Simulation summary

formula	symmetry	case	functional	remark	result
Lu3CAs	Cmcm	-	DFT-r2SCAN	-	ρ 10.28 g/cm^3; mean nearest-neighbor separation 2.501 angstrom; a-axis lattice constant 3.712 angstrom; length of lattice vector b 11.73 angstrom; lattice constant c 9.085 angstrom; average Lu-site bond length (2 nearest neighbors) 2.416 angstrom
Sc₃HfN₄	Cmmm	uniaxially strained by -3% along [001], zero transverse strain	DFT-HSE06	-	theoretical bandgap 0.00 eV
Ta₂AlC MAX phase	-	under 5 GPa pressure	HSE12s+SOC	-	V/N 13.9 Å³ per atom
ordered Ba₀.₂₅Ca₀.₇₅Te	Cmmm	-	DD-RSH-CAM	-	theoretical bandgap 2.54 eV
Sc₅In₃	P6₃/mcm	-	MACE-MPA-0 (machine-learned potential)	-	V/N 24.0 Å³ per atom
Sc₃Y₂Al₂N₇	R3m	-	DFT-r2SCAN	-	enthalpy of formation -1.76 eV per atom
Ti₂VRuN₄	P6̄m2	-	PET-OMat-S (machine-learned potential)	-	V/N 9.6 Å³ per atom
Mo₄GaTe₄Se₄	F4̄3m	-1.5% isotropic strain within the (001) plane	TM	doubtful: the smearing may have much effect on the result	net magnetization 0.07 Bohr magnetons per atom
ilmenite-type ZnSiO3	R-3	+2% biaxial strain in the (10-10) plane	DFT-HSE06	-	m_e* 0.36 m0
Fe5Ge	P-3m1	spins ferromagnetic	DFT-PBEsol	-	net magnetization 1.65 Bohr magnetons per atom
Pt₆CoSi₇	P4/mmm	-	DFT-HSE06	-	average DOS within approximately ±0.4 eV of the Fermi level 0.283 states/eV per atom
C₆H₇NO₃	P2₁/m	under 3 GPa pressure	HSE03	-	theoretical bandgap 3.67 eV
C5H5BO4	P21/c	-	r²SCAN+D3(BJ)	-	hole eff. mass (directional harmonic avg.) 2.349 m0
Pd₂SiS₆	C2/m	-	DFT (LDA)	doubtful	m_e* 0.75 m0
Sc2MnAgC	P4/mmm	+0.75% shear strain between [001] and [110]	PBEsol+DMFT	-	largest paramagnetic-state d-shell local moment at long times 2.528 Bohr magnetons; largest instantaneous d-shell magnetic moment 2.959 Bohr magnetons
MnFe₂Co₄Pd₂	P3m1	-	DFT-PBEsol	-	V/N 11.6 Å³ per atom